BeF₄KLi (space group No. 173) | r2SCAN | elastic shear modulus 18 GPa | Young's modulus 48 GPa
As₂S₅ (space group No. 2) | r2SCAN | elastic shear modulus 5 GPa | Young's modulus 14 GPa
Mg₃S₂Se (space group No. 164) | r2SCAN | elastic shear modulus 53 GPa | Young's modulus 129 GPa
Sc₂SeSi (space group No. 63) | r2SCAN+rVV10 | elastic shear modulus 65 GPa | Young's modulus 158 GPa
MgMnTe₂ (space group No. 122) | r2SCAN | elastic shear modulus 13 GPa | Young's modulus 35 GPa
O₂Rb₂Sn (space group No. 19) | r2SCAN | elastic shear modulus 14 GPa | Young's modulus 35 GPa
GaNTi₂ (space group No. 194) | PBEsol | elastic shear modulus 118 GPa | Young's modulus 287 GPa
Co₃Zn₅ (space group No. 65) | r2SCAN | elastic shear modulus 56 GPa | Young's modulus 147 GPa
AsCaFMg (space group No. 129) | r2SCAN | elastic shear modulus 29 GPa | Young's modulus 75 GPa
LiPbCl3 (space group R3c) | r2SCAN | elastic shear modulus 10 GPa | Young's modulus 26 GPa
B₂Ba₂O₆Sr (space group No. 12) | r2SCAN | elastic shear modulus 34 GPa | Young's modulus 90 GPa
B₃FeRh₆ (space group No. 36) | r2SCAN | elastic shear modulus 73 GPa | Young's modulus 199 GPa